Simulation summary

At the HSE level, rhombohedral ordered Sn2Ge1.5Si0.5Pb in #160 shows a formation energy of 0.2 eV/atom. According to BLYP, orthorhombic Ba2Zn3 in #71 (remark: doubtful: it includes the strain energy of another functional's geometry) has a formation energy of -0.3 eV/atom. According to MACE-MPA-0 (machine-learned potential), rhombohedral Au2AgZn in #166 has a formation energy of -0.1 eV/atom. At the r2SCAN+D3(BJ) level, rhombohedral ordered Zr0.25Ti0.75F2 in #160 shows a formation energy of -3.1 eV/atom. At the GGA-PBEsol level, trigonal Pb5Si2C in #156 shows a formation energy of 0.6 eV/atom. According to r²SCAN, tetragonal AlTiTa in #129 has a formation energy of -0.1 eV/atom. According to DFT-LDA, tetragonal NaAgZnSnS4 in #82 has a formation energy of -0.7 eV/atom. At the LAK level, tetragonal ordered RbNaSe0.5Te0.5 in #99 shows a formation energy of -1.2 eV/atom. According to RPA@r2SCAN, TaPt in P4/mmm has a formation energy of -0.7 eV/atom. According to optB86b-vdW, cubic CmPd2 in #227 (remark: not the ground state; doubtful: it includes the strain energy of another functional's geometry) has a formation energy of -0.8 eV/atom. According to vdW-DF2, KInC2O6 in R-3 has a formation energy of -1.8 eV/atom. At the PET-OMat-S (machine-learned potential) level, hexagonal AlTe in #194 (remark: doubtful: it includes the strain energy of another functional's geometry) shows a formation energy of -0.2 eV/atom.